DFT results

BaPt [P6<sub>3</sub>/mmc, hexagonal], (11-20) facet, thickness t = 12.5 Å / DFT (PBEsol) / work function φ 2.55 eV
Ti<sub>2</sub>Nb<sub>2</sub>CN<sub>3</sub> [C2/m, monoclinic], (010) facet, thickness t = 4.6 Å / DFT (PBEsol) / work function φ 3.68 eV
titanium disulphide (TiS<sub>2</sub>), Cl dopant on a S site in a sheet, site fraction 1/24 / r2SCAN meta-GGA / work function φ 5.64 eV
BaCaZn, (110)-cut slab, thickness of about 11 Å, with substitution of the outermost Ba by La / HSE06 hybrid DFT / work function φ 3.09 eV